DFT results

SrAgCu (P-6m2) by mBEEF (remark: doubtful: it includes the strain energy of another functional's geometry) => formation energy from the elements -0.22 eV/atom
Ti3Al (P6_3/mmc), Sb_{Ti} defect, 1-in-18 replacement by vdW-DF-cx (remark: doubtful: it includes the strain energy of another functional's geometry) => substitution energy -0.08 eV
NiPt3Si4Ge4 (P4/mmm) by GGA-PBEsol => mean atomic volume 16.2 Å3/atom
B27 YCu, Vac_{Cu}× defect, supercell of 32 atoms by HSE => density of states N(E) averaged over approximately E_F ± 0.4 eV 0.595 states/eV per atom
Co5Ni2Al5 (C2), Vac_{Co}× defect (next to 2 Al, 8 Co and 2 Ni), supercell of 36 atoms by GGA-PBEsol => mean radial displacement of the defect's first coordination shell (positive outward) -0.028 Å, maximum displacement of a host atom from its unrelaxed position 0.402 Å
Gd2AgZn (P4/mmm), (110)-oriented surface, 7.6 Å thick layer by PBEsol+U+SOC => magnetic moment 3.78 μB per atom
NaGaSi (P6_3/mmc), (11-20)-oriented surface, 4.1 Å thick layer by HSE => VBM depth below vacuum 3.53 eV
MgPdF6 (R-3), (10-10)-oriented surface, 5.8 Å thick layer by r²SCAN => mean NN distance 1.897 Å, film thickness measured between the outermost atomic centers 6.759 Å, shortest interatomic distance 1.848 Å